At the linear response in r²SCAN level, La3Pd4 (R-3) shows a r2SCAN electron-phonon coupling constant λ including any spin-orbit correction of 0.50.
At the linear response in r²SCAN level, Ti5Be3 intermetallic (P4/mmm) shows a r2SCAN electron-phonon coupling constant λ including any spin-orbit correction of 0.45.
According to linear response in r²SCAN, Sr3In2Ge (strontium indium germanide) (Cmcm) has a r2SCAN electron-phonon coupling constant λ including any spin-orbit correction of 0.29.
At the linear response in r²SCAN level, SmCu2Si2 (samarium copper silicide) (I4/mmm) shows a r2SCAN electron-phonon coupling constant λ including any spin-orbit correction of 0.23.
At the linear response in r²SCAN level, NbGaSi (niobium gallium silicide) (Cmcm) shows a r2SCAN electron-phonon coupling constant λ including any spin-orbit correction of 0.18.
At the linear response in r²SCAN level, inverse perovskite La3InO shows a r2SCAN electron-phonon coupling constant λ including any spin-orbit correction of 0.32.
At the linear response in r²SCAN level, PdAsSe (P213) shows a r2SCAN electron-phonon coupling constant λ including any spin-orbit correction of 0.52.